At the r²SCAN+rVV10 level, interstitial hydrogen near the interface between amorphous HfO2 and monolayer MoS2 (5.4 Å into the amorphous HfO2 from interface 2, bonded to 1 O at charge +1, bonded to 3 Hf at charge -1, Fermi level at the VBM of monolayer MoS2, against H2 molecules) (remark: one site in one model; not checked against measurements) shows a formation energy (charge +1) of -2.19 eV and a formation energy (charge -1) of 3.08 eV.

At the PBEsol ΔSCF on r²SCAN+rVV10 geometries level, a surface Si atom (bonded to 4 O, and to F of the adsorbate; 1.5 Å below the adsorbate-free surface's top heavy atom) beside intact adsorbed HfF4 on dried amorphous SiO2, with strained, exposed Si and 1.4 free OH per nm² (coverage 0.69 per nm²) (remark: its lab check passed, but had no case like this; one small patch, and a learned potential made the glass; the surface is metastable, as it has a lower form; partly dissociated, with a bond stretched by over 18%; at best metastable, as a reacted form is lower) shows a core-level Si 2p3/2 binding energy (from the vacuum level of the adsorbate-free surface, calibrated to one measured line) of 109.69 eV and a core-level Si 2p3/2 binding-energy shift (relative to the substrate's own line) of 1.12 eV.

According to r²SCAN + Boltzmann transport with a constant mean free path, Nb2Te3 in C2/m, monoclinic (r2SCAN structure, axes b < c < a) (remark: this method missed its lab check; without dispersion, so weakly bound layers or chains may lie too far apart; the mean Hall coefficient's sign depends on the scattering that is assumed; the bands' parts of the mean Hall coefficient nearly cancel, so unequal scattering could change even its sign; so anisotropic that a polycrystal's value can lie far from the mean) has an ordinary weak-field Hall coefficient at 295 K (negative if electron-like) (averaged over directions) of 4.71 ×10⁻¹⁰ m³/C.

According to HSE06 ΔSCF on r²SCAN geometries, the (N_O + N_O) complex in sinoite (disilicon dinitride oxide) (charge 0, atom: N with 1 N at 1.57 Å and 2 Si at 1.75 to 1.76 Å, part of the defect) (remark: such values missed their lab check) has a core-level N 1s binding-energy shift (relative to the perfect crystal) of 0.68 eV.

According to CCSD(T)//ωB97X-D3(BJ), the electron-induced dipolar dissociation of gaseous MoF2(NH2) into MoF2⁺ and NH2⁻ (remark: not checked against measurements) has a thermochemical threshold energy at 0 K of 11.89 eV.

According to PBEsol on r²SCAN+rVV10 geometries, the 6-cation-layer rutile (P42/mnm) SnO2(101) slab in vacuum (at +2% biaxial strain, bare) (remark: not checked against measurements) has a surface energy (mean of both faces, relative to the equally strained crystal) of 1.6 J/m2, an energy relative to the bulk rutile (P42/mnm) phase without strain of 485.5 meV per cation, an energy of the equally strained crystal that it was cut from relative to the bulk rutile (P42/mnm) phase without strain of 14.4 meV per cation and a magnitude of the difference between its faces' vacuum levels of 0.00 eV.

According to LDA + Kubo-Greenwood on PBEsol geometries, anti-site disordering in palladium silicide in P-62m, hexagonal (long-range order parameter 0.76, where 1 is ordered and 0 random, atoms at rest, averaged over directions) (remark: not checked against measurements; part may come from the host's own distortion; the lattice partly rebuilt itself on relaxing; a cell changed shape, which a film might not allow; not fully relaxed) has a residual resistivity of 136 μΩ cm.

According to ωB97M-V//ωB97X-D3(BJ), the gas-phase dissociative ionization e⁻ + HfHF → HfH + F⁺ + 2 e⁻ (remark: not checked against measurements; spin-contaminated) has a thermochemical threshold energy at 0 K of 24.18 eV.

At the LDA level, wurtzite-structure GaN with 45.8% of its cation sites occupied by Sc (stress-free, one quasi-random Ga26Sc22N48 cell) (remark: not checked against measurements) shows an electromechanical coupling kt² of 20.1 %.

At the r²SCAN+rVV10 level, acetic acid adsorbed on TiN(111), with a full layer of O in the places of the next N (coverage 1.08 per nm², intact) (remark: an idealized termination; at best metastable, as a reacted form is lower in r2SCAN+rVV10; a bond of the surface opens) shows a deformation energy of the surface of 1.48 eV, a deformation energy of the adsorbate of 0.28 eV, an interaction energy of the deformed adsorbate and surface of -2.59 eV and a nonlocal dispersion term of the adsorption energy of -0.13 eV.

At the detailed balance with unit sticking on rev-vdW-DF2 level, CO adsorbate on the silicon-terminated (112) face of tetragonal-phase MoSi2 (remark: this method missed its lab check on binding energies) shows a log10 of the desorption rate constant in s⁻¹ (200 °C) of 8.5, a log10 of the desorption rate constant in s⁻¹ (300 °C) of 9.8 and a log10 of the desorption rate constant in s⁻¹ (400 °C) of 10.6.

At the r²SCAN with semicore states level, a Ga atom (bonded to 4 O at 1.81 to 1.89 Å) (the 3rd highest in coupling of 3 such) in In-Ga-Zn oxide (amorphous, 1:2:1 metal atomic ratio) (defect-free, quenched sample 4) (remark: such values missed their lab check; a learned potential made the glass) shows a quadrupole coupling C_Q of ⁷¹Ga of -16.1 MHz.

At the ωB97M-V/SMD//B3LYP-D4 level, the fourth transition state in the aqueous cleavage of the Si-N bond of SiF3-NHSiH3 (a cluster model of silicon nitride) by NH2O⁻ (3 further explicit waters, etchant at 1 mol/L, associative path; at this point: H transfer) shows a Si-N Wiberg bond order (bond to the leaving group) of 0.65, an intrinsic atomic orbital charge on the central Si of 1.89 e and an intrinsic atomic orbital charge on the leaving N of -1.20 e.

At the B3LYP-D4/C-PCM level, the third transition state in the aqueous cleavage of the Si-O bond of Si(OSiH3)3-OH (a cluster model of SiO2) by F⁻ with NH4⁺ (3 further explicit waters, etchant at 1 mol/L, its parts already together, associative path; at this point: Si-O breaks) shows a Si-O distance (bond to the leaving group) of 2.278 Å and a magnitude of the imaginary frequency of 133 cm-1.

At the ωB97M-V/C-PCM//B3LYP-D4 level, NH2OH + Si2H6 → SiH3(ONH2) + SiH4 (in water) (undissociated molecules at 1 mol/L in pure water, no explicit solvent) (remark: checked against only a few measurements) shows a Gibbs energy of reaction at 25 °C of -75.5 kJ/mol.

According to PBE0-D3(BJ), gaseous AsMe2(OtBu) has a dipole moment of 0.47 D, a HOMO energy of -6.58 eV, a calculated HOMO-LUMO gap of 6.42 eV, a zero-point energy of 523.7 kJ/mol, a standard entropy at 298 K of 450 J/(mol K) and a harmonic wavenumber of the strongest infrared band of 1224 cm-1.